{"compound": "Sc2CoCuSn2", "space_group": "P3m1", "method": "r2SCAN", "enthalpy of formation [eV atom⁻¹]": -0.50}
{"compound": "Y4TlS2", "space_group": "Cmcm", "method": "r2SCAN", "enthalpy of formation [eV atom⁻¹]": -1.51}
{"compound": "La3InS6", "space_group": "R-3", "method": "r2SCAN+rVV10", "maximum directional lattice thermal conductivity at 300 K from the Boltzmann transport equation with r2SCAN [W/(m·K)]": 2.72}
{"compound": "Cu2In2SeS3", "space_group": "C2", "method": "HSE06", "Δn at 248 nm (HSE06 bands)": 0.168, "HSE06 refractive index at 248 nm": 2.87}